Ni4Zn in #87, (101) surface, 8.9 Å thick film by PBEsol -> density of states within about 0.2 eV of the Fermi energy 1.436 states/eV per atom, spin polarization around the Fermi energy -63.08 %, maximum local spin moment 0.554 μB
Pt13Ag3 in #38, neutral V_Pt (site 6 of 7), 32-atom host supercell by HSEsol -> density of states within about 0.4 eV of the Fermi energy 0.843 states/eV per atom
Zn4Si3GeO12 in R3 by MACE-MPA-0 (machine-learned potential) -> formation enthalpy -2.0 eV per atom
Nb5Si3 in #69, Bi_Nb (4-fold site), substitution level 1/20 by r²SCAN+rVV10 -> substitution energy 5.8 eV
Y4RuIr in #15, Ta_Y (12-fold site), substitution level 1/16 by r²SCAN+SOC -> density of states within about 0.4 eV of the Fermi energy 0.777 states/eV per atom
Y2CuCo3Ge4 in P-4m2 by LDA -> density of states within about 0.4 eV of the Fermi energy 0.774 states/eV per atom, maximum local spin moment 0.000 μB
Rh3Pt in I4/mmm, (100) surface, 9.5 Å film by BEEF-vdW (remark: doubtful: it includes the strain energy of another functional's geometry) -> surface energy γ 2.2 J m-2
Ba3CrO5 in #140, neutral V_Ba (8-fold site), 36-atom host supercell by HSE06 -> computed HOMO-LUMO energy gap ΔEHL 1.133 eV, net spin magnetisation per cell 6 μB, maximum local spin moment 1.589 μB
BaPtAuAs2 in #129, neutral V_Au, relative to the pure elements, supercell of 30 atoms by r²SCAN -> formation enthalpy 0.2 eV
TiVSn2S8 in C2/m, neutral V interstitial, 24-atom cell by PBEsol+DMFT -> largest persistent d-electron local moment in the paramagnet 2.857 μB, maximum instantaneous local moment of a d shell 3.015 μB
YAuSi in #62, (001) surface, 11.6 Å thick film by HSE06 (remark: doubtful: it includes the strain energy of another functional's geometry) -> surface energy γ 1.7 J m-2
Ti2NbRu3 in #123 by HSE06 -> density of states within about 0.2 eV of the Fermi energy 0.322 states/eV per atom
Ti2BiSb in #4 by MS2 -> computed band gap 0.0 eV
Ca2AgO6At in #146, neutral V_Ag, 40-atom host supercell by r²SCAN+rVV10 (remark: doubtful) -> net spin magnetisation per cell 0.333 μB, maximum local spin moment 0.058 μB
Ni2CuIn2 in #156 by LDA -> density of states within about 0.2 eV of the Fermi energy 0.579 states/eV per atom
SrBiO2Br in #11, (110) surface, 10.8 Å thick film by HSE06 -> E_vac − E_VBM 6.6 eV